Compound  Space group  System  Functional  Density of states within about 0.4 eV of the Fermi level [states/eV per atom]
B2 TiRu  Pm-3m  sodium replacing titanium, site fraction 1/16  r2SCAN+rVV10  0.289
PtSeTe  P3m1  neutral selenium vacancy (site 2 of 4), 36-atom supercell  r2SCAN+rVV10  0.370